When an As dangling bond (backed by one As, one Ga and one In) with added H near the interface of Al2O3 on As-terminated In0.5Ga0.5As(001) (0.9 Å into the In0.5Ga0.5As from interface 1, the upper As-terminated (001) face of In0.5Ga0.5As against Al2O3) is calculated with HSE06 (remark: one site in one model; the defect moves or rebonds away from this site; this method missed its lab check), the isotropic hyperfine coupling constant A_iso of the 75As nucleus with the most spin density, charge state -1 is -31.5 MHz.